Computed values

compound; space group; system; theory; remark; result
hydroxylated ZrO2(-111) in the monoclinic phase, with 4.5 bridging OH/nm²; -; "reaction [C4H10O3P]H* + MoO2Cl2 → [C4H10O3P]MoO2Cl* + HCl at a full inhibitor layer of butylphosphonic acid (bound by BuPO3H2 + OH* → PC4H10O3* + H2O; 4.5 per nm²), surface cell area 1.33 nm², p = 10 Pa"; transition-state theory on ωB97M-V//r2SCAN+rVV10; "not checked against measurements; a chelated product may be lower; an unconfirmed saddle; the reference layer relaxed to a lower form; with estimated vibrations"; base-10 logarithm of the reverse rate coefficient in s⁻¹ at 400 °C 8.3
Sc2Pt; Pnma, #62; at the r2SCAN equilibrium geometry, lattice constants ordered b < a < c; DFT-PBEsol; -; average Fermi velocity 1.96 ×10⁵ m/s
gaseous Ti(C6H6)2; -; p = 10 Pa, p(N2) = 100 Pa; unimolecular rate theory on ωB97M-V//PBE0-D3(BJ); "this method missed its lab check on main-group rates; the fastest channel needs a change of spin, so may be far slower; unsure, as CCSD(T) disagrees; a ground state's spin is unsure"; "log10 of an upper bound on the summed rates of all one-step unimolecular decomposition channels in s⁻¹ at 100 °C -19.1; log10 of an upper bound on the summed rates of all one-step unimolecular decomposition channels in s⁻¹ at 200 °C -10.7; log10 of an upper bound on the summed rates of all one-step unimolecular decomposition channels in s⁻¹ at 300 °C -5.3; log10 of an upper bound on the summed rates of all one-step unimolecular decomposition channels in s⁻¹ at 400 °C -1.5; minimum possible temperature for the overall single-step unimolecular decomposition rate to reach 0.01 s⁻¹ 385 °C"
second transition state in the aqueous oxidation of the Si-Si bond of Si(OH)-Si at a corner of a ten-atom cage cut from silicon and capped with H, as on a (111) face (a cluster model of silicon) by peracetic acid; -; "3 further explicit waters, etchant at 1 mol/L, multistep oxidation; at this point: Si-O forms, Si-Si breaks and O-O breaks"; ωB97M-V/SMD//B3LYP-D4; -; "Si(central)–Si(leaving) Wiberg index 0.77; intrinsic atomic orbital (IAO) charge on the Si center 0.80 e; partial charge on the leaving silicon from intrinsic atomic orbital analysis 0.17 e"
Re at the Mo/TiN coincidence phase boundary, (110) plane of Mo against the Ti-terminated (111) plane of TiN; -; area per solute 0.98 nm², supercell with 14:13 surface cells, rotation angle 0.8°, in-plane strains in TiN of 0.2% and -2.7%; DFT-PBEsol; "not checked against measurements; an idealized interface, with no sites tried inside the TiN"; ΔE_seg for the most stable segregation site, bulk Mo substitutional reference (negative = attractive) -0.30 eV
bixbyite diindium trioxide; -; Li-for-In substitution, In site with 6 O ligands, mean bond length 2.19 Å, net spin moment 1 μB when the charge is +1 and 0 μB when it is 0; HISS + one-dimensional multiphonon theory with HSE06 coupling; "the same atoms are lower as another defect; the carrier changes its orbital on the way; the host also self-traps holes; from an extrapolated curve; near or past the s-wave limit, so it only shows fast capture; depends on where the coupling is taken; such values missed their lab check badly, and real capture can be far faster"; hole trapping cross-section at room temperature, direct multiphonon mechanism, trap charge 0 before capture 1.3e-14 cm²
AlHI/Cu(111); -; -; rev-vdW-DF2; an adsorbate has partly split; "Bader charge on the adsorbate (net) 0.61 e; adsorption-induced work function change at a coverage of one adsorbate per 0.9 nm² -0.18 eV; highest-frequency harmonic mode of the adsorbate 1866 1/cm"
OH(a) → H(a) + O(a) dissociation step on the W(110) facet; -; -; harmonic transition-state theory on rev-vdW-DF2; this method missed its lab check on barriers; "200 °C forward rate constant, log10(k/s⁻¹) 9.1; 300 °C forward rate constant, log10(k/s⁻¹) 9.8; 400 °C forward rate constant, log10(k/s⁻¹) 10.4; log10 of the reverse reaction rate per site in s⁻¹ at unit coverages and 300 °C -2.1"
indium gallium zinc oxide; P2/m, #10; vacant O site, Ga/Zn row ordering, q = +2, O site with d(Ga–O) = 1.94 Å (×1) and d(In–O) = 2.21–2.23 Å (×3); DFT-r2SCAN; -; "average Bader charge of 4 O atoms 3.3 Å from the defect center -1.28 e; O Bader charge (one atom, 3.4 Å from the defect center) -1.26 e; O Bader charge (one atom, 3.5 Å from the defect center) -1.26 e; O Bader charge (one atom, 4.1 Å from the defect center) -1.30 e; Ga Bader charge (one atom, 5.1 Å from the defect center) 1.89 e; average Bader charge of 2 O atoms 5.2 Å from the defect center -1.29 e"
alpha-quartz silicon(IV) oxide; P3_221, #154; Cu-for-Si substitution, charge +1, spin 2, about C2 symmetry, nucleus: Cu with 4 O at 1.74 to 1.99 Å, part of the defect and with the most spin; DFT-HSE06; "transition-metal guests' couplings missed their lab check; a lower, rearranged state exists; the orbital term is left out, and may be large"; ⁶³Cu anisotropic HFCC T with A∥ = A_iso + 2T 76.5 MHz
indium gallium oxide (amorphous, 1 In per 2 Ga); -; "O atom (bonded to 2 In and 2 Ga; 2.74 Å from the defect) at interstitial H (charge -1; as a hydroxyl; nearest metals Ga at 2.5 Å, In at 2.6 Å, Ga at 2.6 Å, In at 2.8 Å and Ga at 2.9 Å)"; LAK on r2SCAN geometries; "such values missed their lab check; a learned potential made the glass; metals trap two of the electrons, and in HSE06 such forms are almost never as stable as charge +1; includes a lasting rearrangement of the glass"; electric quadrupole coupling constant C_Q of the O-17 nucleus 3.18 MHz
non-crystalline In–Ga–Zn oxide with [In]:[Ga]:[Zn] = 4:2:3; -; "O atom (neighbours Ga at 1.82 Å (which has 4 O), Zn at 2.04 Å (3 O), In at 2.10 Å (5 O); 2.38 Å from the defect) at an O vacancy (charge +2; the missing O was bonded to 2 In, 1 Ga and 1 Zn; nearest metals Zn at 1.8 Å, Ga at 2.5 Å, In at 2.6 Å, In at 2.7 Å and Zn at 3.5 Å), 1 eV smearing, energy calibration from the experimental ZnO peak position"; LAK with a full core hole on r2SCAN geometries; "not checked against measurements; a learned potential made the glass; the structure isn't a minimum in HSE06"; "oxygen K-edge photoabsorption cross section at peak 1 of 4 0.91 Mb; oxygen K-edge photoabsorption cross section at peak 2 of 4 0.82 Mb; σ_abs at the 3rd of 4 O K-edge peaks 0.83 Mb; oxygen K-edge X-ray absorption cross section at peak 4 of 4 0.49 Mb"